First-principles data

When YInV2O8(100) (space group I-4m2) (10.5 Å film) is calculated with r2SCAN+D3(BJ)-ATM, the surface energy is 0.72 J/m².
When the (100) surface of Cs2GeI4 (space group I4/mmm) (8.7 Å film) is calculated with PET-OMat-S+D3(BJ) (machine-learned potential), the surface energy is 0.19 J/m².
When the (001) surface of CoPS (space group P21/c) (13.3 Å film) is calculated with SevenNet-l3i5 (machine-learned potential), the surface energy is 0.73 J/m².
When MgIr2(10-10) (space group P63/mmc) (13.4 Å film) is calculated with HISS (remark: doubtful: it includes the strain energy of another functional's geometry), the surface energy is 2.04 J/m².